formula; symmetry; case; method; remark; result
trigonal Al₅As₃GaP₃; P3m1, no. 156; (0001)-plane biaxial strain: -1%; PBEsol; -; volume 21.3 Å³ per atom
In4SbAs3; P-43m; -; PET-OMAD-S (machine-learned potential); -; volume 29.8 Å³ per atom
orthorhombic AuFe₂Ni₂Pt₃; Pmm2, no. 25; -; SCAN; doubtful: it includes the strain energy of another functional's geometry; formation energy -0.26 eV/atom
trigonal Se₄VY; P3m1, no. 156; with the lattice vectors of BiVSe₄; LDA; -; calculated band gap 0.00 eV